First-principles data

K2CaCdSb2 (space group P-4m2), Sn substituting for Sb, 1 in 8
functional: r²SCAN
total magnetic moment per cell: 1 Bohr magnetons
largest local spin magnetic moment μ<sub>spin</sub>: 0.362 Bohr magnetons

m-LaNbO<sub>4</sub>, point defect Sr<sub>La</sub>, site fraction 1/4
functional: BEEF-vdW
total magnetic moment per cell: 0.999 Bohr magnetons
largest local spin magnetic moment μ<sub>spin</sub>: 0.071 Bohr magnetons